r2SCAN with half a core hole run on amorphous In-Zn oxide (In:Zn = 2:1), O atom (neighbours Zn at 1.89 Å (which has 4 O), In at 2.12 Å (5 O), Zn at 2.13 Å (5 O), In at 2.32 Å (6 O)), defect-free, quenched sample 7, 1 eV broadening, energy scale calibrated to ZnO's measured peak (remark: not checked against measurements; a learned potential made the glass) finished: O K-edge XANES peak height (absolute cross section, peak 1 of 3) = 1.12 Mb, O K-edge absorption cross section at the 2nd of 3 peaks = 1.11 Mb, photoabsorption cross-section σ at the 3rd of 3 O K-edge peaks = 0.45 Mb